First-principles data

PET-OMAD-S (machine-learned potential) run on orthorhombic Mg5Zn (Amm2), +1% (100) biaxial strain finished: strain energy per atom = 0.975 meV per atom, half-trace of the in-plane stress tensor (compression negative) = 0.742 GPa
AM05 run on orthorhombic TaAl2 (Fddd) (remark: doubtful: it includes the strain energy of another functional's geometry) finished: total-energy difference E − E_P6422 = -23.84 meV per atom
GGA-PBEsol run on rhombohedral MgIn2SiSe6 (R-3) finished: density of states N(E) averaged over approximately EF ± 0.2 eV = 0.060 states/eV per atom
SevenNet-l3i5 (machine-learned potential) run on Ca2CeIn9 (I4/mmm) finished: volume per atom = 26.3 A^3/atom